We ran MPB, on r2SCAN+rVV10 with the gap of HSE06 on CuAsSe$_{2}$ (Pnma) (gap: HSE06, wavelength: 2000, height: 310) and found that its minimum pitch between two waveguides at 2000 nm is 969 nm.